Simulation summary

## Cr2Te4O11 in P21/c
a test of r2SCAN+U's magnetic order (no splitting calculated) results
HSE06 mean altermagnetic band splitting: 0.000 eV

## Mn3SeS2 in #189
a study of an altermagnet's splitting in HSE06 (with r2SCAN's k-mesh correction) results
remark: from a coarse k-mesh
HSE06 mean altermagnetic band splitting: 0.256 eV

## Ba2V3O9 in P21
a study of an altermagnet's splitting in HSE06 (with r2SCAN+U's k-mesh correction) results
remark: from a coarse k-mesh
HSE06 mean altermagnetic band splitting: 0.002 eV

## CoMnF6 in #13
a test of r2SCAN+U's magnetic order (no splitting calculated) results
HSE06 mean altermagnetic band splitting: 0.000 eV

## RbTaReO6 in #8
a test of r2SCAN+rVV10's magnetic order (no splitting calculated) results
HSE06 mean altermagnetic band splitting: 0.000 eV

## AlRuO4 in #14
a test of r2SCAN+rVV10's magnetic order (no splitting calculated) results
HSE06 mean altermagnetic band splitting: 0.000 eV

## MnS in P63/mmc
a study of an altermagnet's splitting in HSE06 (with r2SCAN's k-mesh correction) results
remark: from a coarse k-mesh
HSE06 mean altermagnetic band splitting: 0.236 eV

## RuOF3 in #5
a study of an altermagnet's splitting in HSE06 (with r2SCAN's k-mesh correction) results
remark: from a coarse k-mesh
HSE06 mean altermagnetic band splitting: 0.061 eV

## vanadium(III) phosphate in #31
a test of r2SCAN+rVV10's magnetic order (no splitting calculated) results
HSE06 mean altermagnetic band splitting: 0.000 eV

## La2Co2O5 in Ima2
a test of r2SCAN's magnetic order (no splitting calculated) results
HSE06 mean altermagnetic band splitting: 0.000 eV

## Ni2MnF6 in P42/mnm
a study of an altermagnet's splitting in HSE06 (with r2SCAN+U+rVV10's k-mesh correction) results
HSE06 mean altermagnetic band splitting: 0.055 eV

## FeVO2(OH)2 in #43
a study of an altermagnet's splitting in HSE06 (with r2SCAN's k-mesh correction) results
remark: from a coarse k-mesh
HSE06 mean altermagnetic band splitting: 0.029 eV

## Pd2F5 in C2
a study of an altermagnet's splitting in HSE06 (with r2SCAN's k-mesh correction) results
HSE06 mean altermagnetic band splitting: 0.032 eV

## Mn2MoO5 in #141
a study of an altermagnet's splitting in HSE06 (with r2SCAN's k-mesh correction) results
remark: from a coarse k-mesh
HSE06 mean altermagnetic band splitting: 0.049 eV

## LiCoF4 in #4
a study of an altermagnet's splitting in HSE06 (with r2SCAN's k-mesh correction) results
remark: from a coarse k-mesh
HSE06 mean altermagnetic band splitting: 0.044 eV

## TiCl2F in #131
a study of an altermagnet's splitting in HSE06 (with r2SCAN+rVV10's k-mesh correction) results
HSE06 mean altermagnetic band splitting: 0.102 eV

## Mn2CoH7 in #166
a test of r2SCAN's magnetic order (no splitting calculated) results
HSE06 mean altermagnetic band splitting: 0.000 eV

## NaCrF4 in #14
a study of an altermagnet's splitting in HSE06 (with r2SCAN+U's k-mesh correction) results
remark: from a coarse k-mesh
HSE06 mean altermagnetic band splitting: 0.006 eV

## Cs2BeMn2Te4 in P42/nnm
a study of an altermagnet's splitting in HSE06 (with r2SCAN+rVV10's k-mesh correction) results
remark: from a coarse k-mesh
HSE06 mean altermagnetic band splitting: 0.079 eV

## RaV2H6 in #227
a test of r2SCAN's magnetic order (no splitting calculated) results
HSE06 mean altermagnetic band splitting: 0.000 eV

## NaMnS2 in #122
a study of an altermagnet's splitting in HSE06 (with r2SCAN's k-mesh correction) results
remark: from a coarse k-mesh
HSE06 mean altermagnetic band splitting: 0.040 eV

## Lu2Mo2O7 in #88
a test of r2SCAN+U's magnetic order (no splitting calculated) results
HSE06 mean altermagnetic band splitting: 0.000 eV

## Li2Mn2OS2 in #139
a test of r2SCAN's magnetic order (no splitting calculated) results
HSE06 mean altermagnetic band splitting: 0.000 eV

## Na2RuTaO6 in #14
a study of an altermagnet's splitting in HSE06 (with r2SCAN's k-mesh correction) results
HSE06 mean altermagnetic band splitting: 0.021 eV